{"compound": "LaY5As6", "space_group": "C2/m", "system": "(010) surface, 18.5 Å film", "method": "HISS", "remark": "doubtful: it includes the strain energy of another functional's geometry", "γ_surf [J m⁻²]": 1.5}
{"compound": "ZnAl", "space_group": "#129", "system": "(100) slab, slab thickness = 12.7 Å", "method": "PBEsol", "γ_surf [J m⁻²]": 1.0}
{"compound": "InGa4As2Sb3", "space_group": "#119", "system": "(100) slab, slab thickness = 4.3 Å", "method": "PBEsol", "γ_surf [J m⁻²]": 0.5}
{"compound": "CsYbI3", "space_group": "#62", "system": "(100) slab, slab thickness = 8.6 Å", "method": "PBEsol", "γ_surf [J m⁻²]": 0.2}